DFT results

1. Y4Pd (I-42d): r²SCAN plasma frequency 1.49 eV, Fermi-surface rms average of vF 1.76 ×10⁵ m/s, resistivity–mean free path product (ρλ) 41.9 ×10⁻¹⁶ Ω m², ωp,min 1.12 eV, Drude plasma energy (maximum over directions) 1.65 eV, product of bulk resistivity and mean free path (ρ0λ) along the optimal axis 34.8 ×10⁻¹⁶ Ω m²
2. NaAuSn (Pnma): r²SCAN plasma frequency 4.04 eV, Fermi-surface rms average of vF 8.06 ×10⁵ m/s, resistivity–mean free path product (ρλ) 25.4 ×10⁻¹⁶ Ω m², ωp,min 3.16 eV, Drude plasma energy (maximum over directions) 4.49 eV, product of bulk resistivity and mean free path (ρ0λ) along the optimal axis 20.5 ×10⁻¹⁶ Ω m²
3. ZrTi2PdO (I4/mcm): r²SCAN plasma frequency 2.76 eV, Fermi-surface rms average of vF 2.68 ×10⁵ m/s, resistivity–mean free path product (ρλ) 19.2 ×10⁻¹⁶ Ω m², ωp,min 2.42 eV, Drude plasma energy (maximum over directions) 3.34 eV, product of bulk resistivity and mean free path (ρ0λ) along the optimal axis 14.6 ×10⁻¹⁶ Ω m²
4. YNiSi₂ (R3̄m): r²SCAN plasma frequency 4.67 eV, Fermi-surface rms average of vF 6.71 ×10⁵ m/s, resistivity–mean free path product (ρλ) 15.6 ×10⁻¹⁶ Ω m², ωp,min 4.33 eV, Drude plasma energy (maximum over directions) 4.83 eV, product of bulk resistivity and mean free path (ρ0λ) along the optimal axis 14.9 ×10⁻¹⁶ Ω m²
5. Ti5Pd9P7 (Amm2): r²SCAN plasma frequency 1.36 eV, Fermi-surface rms average of vF 1.56 ×10⁵ m/s, resistivity–mean free path product (ρλ) 48.1 ×10⁻¹⁶ Ω m², ωp,min 0.93 eV, Drude plasma energy (maximum over directions) 1.56 eV, product of bulk resistivity and mean free path (ρ0λ) along the optimal axis 38.7 ×10⁻¹⁶ Ω m²
6. ScPdAl (P-62m): r²SCAN plasma frequency 3.91 eV, Fermi-surface rms average of vF 3.63 ×10⁵ m/s, resistivity–mean free path product (ρλ) 13.5 ×10⁻¹⁶ Ω m², ωp,min 3.18 eV, Drude plasma energy (maximum over directions) 5.07 eV, product of bulk resistivity and mean free path (ρ0λ) along the optimal axis 8.41 ×10⁻¹⁶ Ω m²
7. RbPdPu₂S₄ (Cmcm): r²SCAN plasma frequency 1.04 eV, Fermi-surface rms average of vF 1.35 ×10⁵ m/s, resistivity–mean free path product (ρλ) 74.8 ×10⁻¹⁶ Ω m², ωp,min 0.23 eV, Drude plasma energy (maximum over directions) 1.67 eV, product of bulk resistivity and mean free path (ρ0λ) along the optimal axis 31.2 ×10⁻¹⁶ Ω m²
8. FrKN₄ (I4₁/amd): r²SCAN plasma frequency 1.93 eV, Fermi-surface rms average of vF 2.65 ×10⁵ m/s, resistivity–mean free path product (ρλ) 40.8 ×10⁻¹⁶ Ω m², ωp,min 1.10 eV, Drude plasma energy (maximum over directions) 2.23 eV, product of bulk resistivity and mean free path (ρ0λ) along the optimal axis 31.5 ×10⁻¹⁶ Ω m²
9. Sr₈PdAg₂ (C2/m): r²SCAN plasma frequency 2.18 eV, Fermi-surface rms average of vF 3.30 ×10⁵ m/s, resistivity–mean free path product (ρλ) 37.0 ×10⁻¹⁶ Ω m², ωp,min 1.83 eV, Drude plasma energy (maximum over directions) 2.49 eV, product of bulk resistivity and mean free path (ρ0λ) along the optimal axis 30.0 ×10⁻¹⁶ Ω m²
10. Zr2CAs (P63/mmc): r²SCAN plasma frequency 4.19 eV, Fermi-surface rms average of vF 4.58 ×10⁵ m/s, resistivity–mean free path product (ρλ) 13.5 ×10⁻¹⁶ Ω m², ωp,min 2.48 eV, Drude plasma energy (maximum over directions) 4.82 eV, product of bulk resistivity and mean free path (ρ0λ) along the optimal axis 10.2 ×10⁻¹⁶ Ω m²
11. Ti₃TaC₂As₂ (P3m1): r²SCAN plasma frequency 3.18 eV, Fermi-surface rms average of vF 3.25 ×10⁵ m/s, resistivity–mean free path product (ρλ) 16.8 ×10⁻¹⁶ Ω m², ωp,min 3.03 eV, Drude plasma energy (maximum over directions) 3.25 eV, product of bulk resistivity and mean free path (ρ0λ) along the optimal axis 15.5 ×10⁻¹⁶ Ω m²
12. ScZr2 (P6/mmm): r²SCAN plasma frequency 3.86 eV, Fermi-surface rms average of vF 3.45 ×10⁵ m/s, resistivity–mean free path product (ρλ) 12.5 ×10⁻¹⁶ Ω m², ωp,min 3.45 eV, Drude plasma energy (maximum over directions) 4.58 eV, product of bulk resistivity and mean free path (ρ0λ) along the optimal axis 10.7 ×10⁻¹⁶ Ω m²
13. Sr₃CrSb₂O₉ (P3̄m1): r²SCAN+U plasma frequency 1.94 eV, Fermi-surface rms average of vF 5.08 ×10⁵ m/s, resistivity–mean free path product (ρλ) 68.9 ×10⁻¹⁶ Ω m², ωp,min 1.89 eV, Drude plasma energy (maximum over directions) 1.96 eV, product of bulk resistivity and mean free path (ρ0λ) along the optimal axis 62.0 ×10⁻¹⁶ Ω m²
14. Co₆GeB₂ (Immm): r²SCAN plasma frequency 3.16 eV, Fermi-surface rms average of vF 2.32 ×10⁵ m/s, resistivity–mean free path product (ρλ) 15.0 ×10⁻¹⁶ Ω m², ωp,min 2.92 eV, Drude plasma energy (maximum over directions) 3.38 eV, product of bulk resistivity and mean free path (ρ0λ) along the optimal axis 14.2 ×10⁻¹⁶ Ω m²
15. YZrAs (I4/mmm): r²SCAN plasma frequency 3.57 eV, Fermi-surface rms average of vF 3.69 ×10⁵ m/s, resistivity–mean free path product (ρλ) 16.7 ×10⁻¹⁶ Ω m², ωp,min 2.31 eV, Drude plasma energy (maximum over directions) 4.05 eV, product of bulk resistivity and mean free path (ρ0λ) along the optimal axis 13.4 ×10⁻¹⁶ Ω m²
16. Pd₄CuAu (P4/mmm): r²SCAN plasma frequency 5.66 eV, Fermi-surface rms average of vF 3.99 ×10⁵ m/s, resistivity–mean free path product (ρλ) 7.92 ×10⁻¹⁶ Ω m², ωp,min 5.10 eV, Drude plasma energy (maximum over directions) 5.92 eV, product of bulk resistivity and mean free path (ρ0λ) along the optimal axis 7.12 ×10⁻¹⁶ Ω m²
17. FeRuAl₂ (P4/mmm): r²SCAN plasma frequency 3.25 eV, Fermi-surface rms average of vF 3.48 ×10⁵ m/s, resistivity–mean free path product (ρλ) 18.2 ×10⁻¹⁶ Ω m², ωp,min 2.97 eV, Drude plasma energy (maximum over directions) 3.76 eV, product of bulk resistivity and mean free path (ρ0λ) along the optimal axis 12.6 ×10⁻¹⁶ Ω m²
18. BaYCu₂O₅ (P4/mmm): r²SCAN plasma frequency 0.35 eV, Fermi-surface rms average of vF 1.41 ×10⁵ m/s, resistivity–mean free path product (ρλ) 624 ×10⁻¹⁶ Ω m², ωp,min 0.09 eV, Drude plasma energy (maximum over directions) 0.42 eV, product of bulk resistivity and mean free path (ρ0λ) along the optimal axis 429 ×10⁻¹⁶ Ω m²
19. Y₅W₂C₇ (Cmmm): r²SCAN plasma frequency 2.48 eV, Fermi-surface rms average of vF 4.62 ×10⁵ m/s, resistivity–mean free path product (ρλ) 40.6 ×10⁻¹⁶ Ω m², ωp,min 1.42 eV, Drude plasma energy (maximum over directions) 3.08 eV, product of bulk resistivity and mean free path (ρ0λ) along the optimal axis 29.1 ×10⁻¹⁶ Ω m²
20. Y₃ScZn₄ (R3̄m): r²SCAN plasma frequency 3.89 eV, Fermi-surface rms average of vF 3.77 ×10⁵ m/s, resistivity–mean free path product (ρλ) 13.1 ×10⁻¹⁶ Ω m², ωp,min 3.81 eV, Drude plasma energy (maximum over directions) 4.03 eV, product of bulk resistivity and mean free path (ρ0λ) along the optimal axis 12.3 ×10⁻¹⁶ Ω m²
21. Zr6Cu5Ga (Immm): r²SCAN plasma frequency 2.55 eV, Fermi-surface rms average of vF 2.42 ×10⁵ m/s, resistivity–mean free path product (ρλ) 20.5 ×10⁻¹⁶ Ω m², ωp,min 2.43 eV, Drude plasma energy (maximum over directions) 2.70 eV, product of bulk resistivity and mean free path (ρ0λ) along the optimal axis 18.5 ×10⁻¹⁶ Ω m²
22. ScCo₄Ga₈ (I4/mmm): r²SCAN plasma frequency 2.83 eV, Fermi-surface rms average of vF 2.66 ×10⁵ m/s, resistivity–mean free path product (ρλ) 18.4 ×10⁻¹⁶ Ω m², ωp,min 2.71 eV, Drude plasma energy (maximum over directions) 2.89 eV, product of bulk resistivity and mean free path (ρ0λ) along the optimal axis 18.0 ×10⁻¹⁶ Ω m²
23. Mg₆Rh₅Pt (Immm): r²SCAN plasma frequency 6.20 eV, Fermi-surface rms average of vF 7.38 ×10⁵ m/s, resistivity–mean free path product (ρλ) 9.83 ×10⁻¹⁶ Ω m², ωp,min 5.81 eV, Drude plasma energy (maximum over directions) 6.51 eV, product of bulk resistivity and mean free path (ρ0λ) along the optimal axis 8.88 ×10⁻¹⁶ Ω m²
24. CaMgIn₆ (P4/mmm): r²SCAN plasma frequency 7.32 eV, Fermi-surface rms average of vF 10.7 ×10⁵ m/s, resistivity–mean free path product (ρλ) 10.4 ×10⁻¹⁶ Ω m², ωp,min 7.22 eV, Drude plasma energy (maximum over directions) 7.37 eV, product of bulk resistivity and mean free path (ρ0λ) along the optimal axis 10.4 ×10⁻¹⁶ Ω m²